* monoclinic HfO$_2$, Au interstitial, net spin 1 μB at charge +2 and 0 μB at charge +1: HISS + one-dimensional multiphonon theory with HSE06 coupling (remark: one charge is never the lowest (negative U); one vibration describes it poorly; the host also self-traps holes; such values missed their lab check badly, and real capture can be far faster) σ$_p$(T = 300 K) for direct multiphonon capture of a hole at a defect of charge +1 1.9e-20 cm²